First-principles data

r²SCAN+rVV10 predicts that the reaction C4H10O3P* + H2 → BuPO3H2 + H* at a full inhibitor layer of butylphosphonic acid (bound by BuPO3H2 + OH* → PC4H10O3* + H2O; 4.5 per nm²) on hydroxylated m-ZrO₂(1̄11) with 4.5 bridging OH/nm² (supercell area of 1.33 nm²) (remark: this method missed its lab check on layers' densities and losses; an unconfirmed saddle; the reference surface relaxed to a lower form; the saddle may be that of another motion) has an activation barrier (from the adsorbed state) of 2.80 eV and a transition-state energy (relative to the separated reactants) of 2.74 eV. rev-vdW-DF2//r²SCAN+rVV10 gives the reaction SiH2Cl* + H* → SiH2* + HCl(g) (elimination from an adsorbed fragment; the group's Cl leaves with the other site's H, and its Si atom bonds to that site) at two neighbouring atoms of a step's edge (C-SiH2Cl and C-H) on bilayer-stepped 4H-SiC(0001), otherwise H-saturated (surface supercell of 2.62 nm²) (remark: not checked against measurements; a higher saddle may lie on the way; the reference surface relaxed to a lower form; the saddle covers only part of the step) an activation barrier of 3.19 eV and a reverse barrier (from the adsorbed products) of 0.31 eV. RPBE//r²SCAN+rVV10 gives the etch step H(g) → H (on its neighbour Si), with none of the surface's bonds parted (the first reaction of H• near the Si-Si back bond of (*Si)3SiCl) on Si(111) covered by 1 ML Cl (one per top Si atom) (cell area 1.15 nm²) (remark: r2SCAN+rVV10 missed its lab check on barriers; another bond may react more easily; semilocal DFT tends to lower or remove radicals' barriers; the saddle may be that of another motion) an activation barrier (from the adsorbed state) of 0.37 eV, a transition-state energy (relative to the separated reactants) of 0.44 eV, a reverse barrier of 0.64 eV and an overall barrier (largest rise from any state to a later one) of 0.44 eV. r²SCAN+rVV10 predicts that the etch step (*Ge)(*GeH)(*Si)SiH + HCl(g) → (*Ge)(*GeH)(*Si)SiCl + H2(g) (HCl replacing H) on Si₀.₅Ge₀.₅(100) (2×1) reconstruction with one H on each atom of the dimers (one Si at the site coordinated before the step to H at 1.49 Å, Si at 2.36 Å and Ge at 2.40 and 2.45 Å, 1.22 nm² simulation cell) (remark: this method missed its lab check on barriers; one random arrangement of the alloy) has an activation barrier (from the adsorbed state) of 1.20 eV, a transition-state energy (relative to the separated reactants) of 1.03 eV, a reverse barrier (from the adsorbed products) of 1.92 eV and an overall barrier (largest rise from any state to a later one, desorption included) of 1.20 eV. rev-vdW-DF2//r²SCAN+rVV10 gives the reaction RuCp2 → C10H9Ru* + H* (dissociative adsorption) on O-precovered Ru(0001) (0.25 ML, hcp hollows, 2×2 overlayer) (surface supercell of 1.01 nm²) (remark: r2SCAN+rVV10 missed its lab check on barriers) an activation barrier (from the adsorbed state) of 0.34 eV, a transition-state energy (relative to the separated reactants) of -0.51 eV, a reverse barrier of 0.12 eV and an overall barrier (largest rise from any state to a later one) of 0.34 eV. rev-vdW-DF2//r²SCAN+rVV10 predicts that the reaction C2H2N3* + H* → triazole at a full inhibitor layer of 1,2,4-triazole (bound by triazole + OH* → C2H2N3* + H2O; 4.2 per nm²) on amorphous HfO2 with 6.7 OH per nm² (1.19 nm² cell) (remark: r2SCAN+rVV10 missed its lab check on layers' densities and losses; one patch of a glass that a learned potential made; other bonds change too) has an activation barrier of 1.07 eV, a reaction energy (to the adsorbed products) of 0.20 eV, a reaction energy (to the separated products) of 1.60 eV and a desorption energy of the gaseous product of 1.41 eV. HSE06-D3(BJ)//r²SCAN+rVV10 gives the reaction C3H9Si* + H2O → C3H10OSi + H* at a full inhibitor layer of (dimethylamino)trimethylsilane (bound by SiMe3(NMe2) + H* → SiC3H9* + C2H7N; 2.8 per nm²) on a-SiO₂ with an OH site density of 4.1 sites/nm² (supercell area of 1.45 nm²) (remark: r2SCAN+rVV10 missed its lab check on layers' densities and losses; one patch of a glass that a learned potential made; the slab has a lower form) an activation barrier (from the adsorbed state) of 1.77 eV, a transition-state energy (relative to the separated reactants) of 1.27 eV, a reaction energy (from the separated reactants to the adsorbed products) of -0.10 eV, a reaction energy (from the separated reactants to the separated products) of 0.46 eV and a desorption energy of the gaseous product of 0.55 eV. RPBE//r²SCAN+rVV10 gives the reaction nPrCOOH → C4H7O2* + H* (by O-H scission, with the H going to the surface's N; nPrCOOH = butanoic acid) on clean TiN (100) facet (supercell area of 1.16 nm²) (remark: r2SCAN+rVV10 missed its lab check on barriers; the saddle may be that of another motion) an activation barrier (from the adsorbed state) of -0.04 eV, a transition-state energy (relative to the separated reactants) of -0.13 eV and a largest barrier from a minimum on the path itself of 0.13 eV. r²SCAN+rVV10 gives the etch step *Re + *Cl → ReCl(g) (the Re is an adatom, and takes Cl from the terrace) on Re(0001) with 1.0 Cl per nm² on its terrace (1.05 nm² cell) (remark: not checked against measurements) an activation barrier of 0.65 eV and a reverse barrier (from the adsorbed products) of 0.86 eV. HSE06-D3(BJ)//r²SCAN+rVV10 predicts that the reaction N-H* + AlMe2(OiPr) → N-AlMe2* + iPrOH (AlMe2(OiPr) = isopropoxodimethylaluminium) on amorphous Si₃N₄ with 4.3×10¹⁴ cm⁻² NH₂ and 4.3×10¹⁴ cm⁻² NH (supercell area of 1.16 nm²) (remark: r2SCAN+rVV10 missed its lab check on barriers; a lower path may exist; its edge-sharing tetrahedra may be unusually reactive; one patch of a glass that a learned potential made; the slab has a lower form) has an activation barrier (from the adsorbed state) of 0.70 eV and a transition-state energy (relative to the separated reactants) of -1.41 eV. RPBE//r²SCAN+rVV10 gives the reaction S (adatom) + Si (top layer) → S (top layer) + Si (adatom) (an adatom's exchange into the top layer) on clean Si(001)-2×1, strained by +1.5% in its plane (2.44 nm² cell) (remark: not checked against measurements; a bare dimer is flat rather than buckled in some state; a higher saddle may lie on the way; a structure isn't fully relaxed; its electronic state is in doubt; on this stretched face a flat dimer may be lower; the path was followed in a higher electronic state) an activation barrier of 1.75 eV and a reverse barrier of 0.70 eV. r²SCAN+rVV10 gives the reaction OH* + aniline → NHPh* + H2O on a-TiO₂ with an OH site density of 4.1 sites/nm² (supercell area of 1.46 nm²) (remark: this method missed its lab check on barriers; one patch of a glass that a learned potential made) an activation barrier (from the adsorbed state) of 1.10 eV and a transition-state energy (relative to the separated reactants) of -0.20 eV. RPBE//r²SCAN+rVV10 predicts that the reaction C2H5* + H2O → C2H6 + OH* at a full inhibitor layer of iodoethane (bound by EtI → C2H5* + I*; 2.7 per nm²) on clean (111) facet of Cu (supercell area of 1.48 nm²) (remark: r2SCAN+rVV10 missed its lab check on layers' densities and losses) has an activation barrier (from the adsorbed state) of 0.44 eV, a transition-state energy (relative to the separated reactants) of 0.98 eV, a reaction energy (from the separated reactants to the adsorbed products) of -0.84 eV, a reaction energy (from the separated reactants to the separated products) of -1.09 eV and a desorption energy of the gaseous product of -0.25 eV. RPBE//r²SCAN+rVV10 gives the reaction SiMe2(NMe2)2 → SiMe2(NMe2)* + NMe2* (dissociative adsorption) on clean alpha-Al₂O₃ (0001) (surface supercell of 1.37 nm²) (remark: r2SCAN+rVV10 missed its lab check on barriers) an activation barrier (from the adsorbed state) of 0.61 eV, a transition-state energy (relative to the separated reactants) of 0.15 eV and a reverse barrier of 0.83 eV. HSE06-D3(BJ)//r²SCAN+rVV10 predicts that the reaction 2 N (adatoms) → N2(g) (desorption of a group V dimer) at two adatoms in neighbouring hollows (bare N and bare N) on clean GaN(0001) with N adatoms, strained by +1.5% in its plane (not counting the cost of moving one adatom there from the 2×2 pattern, 1.08 nm² cell) (remark: not checked against measurements; a spin crossing wasn't calculated; its electronic state is in doubt) has an activation barrier of 3.23 eV. rev-vdW-DF2//r²SCAN+rVV10 gives the reaction MoOCl4 → MoOCl3* + Cl* on clean (111) facet of Ir (supercell area of 1.02 nm²) (remark: r2SCAN+rVV10 missed its lab check on barriers; a lower, reacted state exists; other bonds change too; the adsorbed molecule has a nearly broken bond) an activation barrier (from the adsorbed state) of 0.18 eV. optB88-vdW//r²SCAN+rVV10 predicts that the reaction MoCl5 → MoCl4* + Cl* at a full inhibitor layer of bis(dimethylamino)dimethylsilane (bound by SiMe2(NMe2)2 → SiC6H17N2* + ½ H2; 1.2 per nm²), less one molecule per cell, on clean (111) facet of Pt (supercell area of 1.67 nm²) (remark: not checked against measurements; its electronic state is in doubt) has an activation barrier (from the adsorbed state) of 0.19 eV. r²SCAN+rVV10 gives the etch step *WBr2 + *Br → WBr3(g) (the W is an adatom, and takes Br from the terrace) on W(110) bearing 3.5 terrace Br per nm² (cell area 1.13 nm²) (remark: not checked against measurements) an activation barrier of 1.19 eV and a reverse barrier (from the adsorbed products) of 0.26 eV. HSE06-D3(BJ)//r²SCAN+rVV10 gives the reaction AcOH → OAc* + H* (by O-H scission; AcOH = acetic acid) on W native oxide, modeled as a-WO₃ with 4.1 OH/nm² (supercell area of 1.46 nm²) (remark: r2SCAN+rVV10 missed its lab check on barriers; a higher saddle may lie on the way; an unconfirmed saddle; one patch of a glass that a learned potential made) an activation barrier (from the adsorbed state) of 0.79 eV and a transition-state energy (relative to the separated reactants) of -0.19 eV. RPBE//r²SCAN+rVV10 gives the etch step (*Ge)2(*GeH)GeF + HF(g) → (*Ge)2GeF2 + *GeH2 (HF breaking the Ge-Ge dimer bond) on Ge(100)-(2×1), with one H on each dimer atom (1.28 nm² cell) (remark: r2SCAN+rVV10 missed its lab check on barriers) an activation barrier (from the adsorbed state) of 1.35 eV, a transition-state energy (relative to the separated reactants) of 1.16 eV and a reverse barrier of 1.33 eV. ωB97M-V//r²SCAN+rVV10 with a CCSD(T) cluster correction gives the reaction Cl* + H* → HCl(g) (recombinative desorption) at the two atoms of one dimer (Si-Cl and Si-H) on H-passivated Si₀.₇₅Ge₀.₂₅(001)-2×1, except at the reaction site (surface supercell of 2.41 nm²) (remark: r2SCAN+rVV10 missed its lab check on barriers; no saddle was found; one random arrangement of the alloy) an activation barrier of 3.01 eV. HSE06-D3(BJ)//r²SCAN+rVV10 with a ωB97M-V cluster correction predicts that the reaction Br* + H* → HBr(g) (recombinative desorption) at two bonded surface atoms (Ge-Br and Sn-H) on hydrogen-passivated germanium (110) surface outside the reaction site (surface supercell of 1.36 nm²) (remark: r2SCAN+rVV10 missed its lab check on barriers) has an activation barrier of 2.01 eV, a reverse barrier (from the adsorbed products) of 0.39 eV and an overall barrier (largest rise from any state to a later one, desorption included) of 2.01 eV.